Computed values

Task: estimate the rSCAN result for orthorhombic TiTaAl6 in Cmmm, orthorhombic.
Answer: mean density of states in a window of roughly ±0.4 eV centred on EF 0.300 states/eV per atom

Task: estimate the r²SCAN result for the (10-10) surface of NiFe in R-3m (5.7 Å film).
Answer: mean density of states in a window of roughly ±0.2 eV centred on EF 0.886 states/eV per atom, spin polarisation of the electronic states near the Fermi level -69.36 % and maximum atom-resolved spin moment 3.068 μB

When SnS2 (P-3m1) is measured, the ionisation energy is 6.54 eV.
Q: What does LDA give for a 2D form of 1T-tin(IV) sulfide (4 ML)?
A: The ionization potential is 6.79 eV.

Task: estimate the HSE06@PBE result for the monoclinic yttrium orthotantalate (010) surface in P2_1/c, monoclinic (d_slab = 7.4 Å).
Answer: ionization potential 8.65 eV

Task: estimate the PW91 result for the (111) surface of Cu3Pt in Pm-3m (4.3 Å film) (remark: doubtful: it includes the strain energy of another functional's geometry).
Answer: surface formation energy 1.43 J/m2

Q: What does GGA-PBE give for tetragonal Ba2HfTaO6 in P4/mmm, tetragonal?
A: The bulk modulus B0 is 168 GPa.

Task: estimate the GGA-PBEsol result for Sn_{Ga} in orthorhombic ordered In0.25Ga0.25Al0.5Sb in Amm2, orthorhombic (1 out of 4).
Answer: substitutional energy 0.68 eV

Measurements on Pd4S (P-421c) find a = 5.115, c = 5.59 Å (tetragonal, Pd4Se type) and a density of 10.27 g/cm³ (single crystal, 298 K).
Task: estimate the r²SCAN result for tetragonal tetrapalladium sulfide in P-42_1c, tetragonal.
Answer: lattice parameter a 5.154 angstrom, lattice parameter c 5.626 angstrom, ρ 10.17 g/cm^3, mean nearest-neighbor separation 2.343 angstrom and minimum nearest-neighbour distance 2.343 angstrom